Computed values

r²SCAN+rVV10 run on NaBiTiO4 [Pbcm] (remark: or more) finished: m*e along the heaviest axis = 50 mₑ, mh* along the heaviest direction = 50 mₑ